compound, system, functional, remark, result
reaction Al(EtCp)(CH3)2* → Al(CH3)2* + (EtCp)* on Al/Ni-terminated NiAl(110), -, rev-vdW-DF2, this method missed its lab check; no saddle was found on the path, energy of the proposed path's top above the adsorbed reactant 0.00 eV; energy of the proposed path's top relative to the gas-phase reactant -1.24 eV
reaction Al(CH3CH(CH2)CH3)2(Cp)* → Al(CH3CH(CH2)CH3)2* + (Cp)* on Al-terminated RuAl(100), -, rev-vdW-DF2, "this method missed its lab check; no saddle, and the path may rise further", energy of the proposed path's top above the adsorbed reactant 0.11 eV; energy of the proposed path's top relative to the gas-phase reactant -1.73 eV
Ir(cyclo[CCHCHCHCH])(cod)* → Ir(cod)* + cyclo[CCHCHCHCH]* on Ir(211), "cod: 1,5-cyclooctadiene", RPBE//rev-vdW-DF2, "no saddle, and the path may rise further", energy of the proposed path's top above the adsorbed reactant 0.50 eV
the reaction Al(CH3CH(CH2)CH3)2I* → Al(CH3CH(CH2)CH3)I* + CH3CH(CH2)CH3* on Al-terminated Al3Ti(110), -, optB88-vdW//rev-vdW-DF2, "the same calculation in rev-vdW-DF2 missed its lab check; no saddle, as the path falls straight to the products; the top lies below the separated reactants or products", energy of the proposed path's top above the adsorbed reactant -0.08 eV; energy of the proposed path's top relative to the gas-phase reactant -1.58 eV